Computed values

At the RPBE//r2SCAN+rVV10 level, the etch step (*Si)2(*SiH)SiF + HF(g) → (*Si)(*SiH)SiF2 + *SiH (HF breaking the Si-Si back bond; doped with As; As in place of a subsurface Si, two bonds from the site) on H-terminated Si(100)-(2×1) (one H per dimer atom) (periodic slab with a lateral area of 1.18 nm²) (remark: r2SCAN+rVV10 missed its lab check on barriers; a lower path may exist; a state is metallic, and so sensitive to the k-mesh; for very heavy doping, and the dopant's effect is uncertain by about 0.1 eV) shows an Ea (from the adsorbed state) of 1.67 eV, a TS energy relative to isolated reactants of 1.60 eV and a reverse activation energy of 1.84 eV.
According to HSE06-D3(BJ)//r2SCAN+rVV10 with a ωB97M-V cluster correction, the etch step (*O)SiF3 + CF4(g) → *OCF3 + SiF4(g) (CF4 breaking the last Si-O back bond; once the site has reacted with 1 HF) on a-SiO2 with F at an areal density of 4.1 × 10¹⁴ cm⁻² (four-coordinate Si site, Si-F = 1.56/1.57/1.57 Å and Si-O = 1.61 Å in the initial state, 1.61 Å bond dissociates, 1.45 nm² periodic cell) (remark: r2SCAN+rVV10 missed its lab check on barriers; one patch of a glass that a learned potential made; one site of one small amorphous model; the surface is metastable, as it has a lower form) has an Ea (from the adsorbed state) of 3.20 eV, a TS energy relative to isolated reactants of 3.07 eV, a backward activation energy Ea,b (adsorbed products as reference) of 3.28 eV and an effective activation energy Ea,eff (largest rise from any state to any subsequent state, desorption included) of 3.20 eV.